Computed values

SOGGA predicts that PbGaZn<sub>4</sub>Ag<sub>2</sub>Ba<sub>2</sub> (C2, no. 5) (under uniaxial strain of -1.6% in the [010] direction) has a calculated band gap E<sub>g</sub> of 0.00 eV.